DFT results

ZnCu2Sr2O2S2 in I4/mmm was studied in r²SCAN, where its static relative permittivity equals 18.7.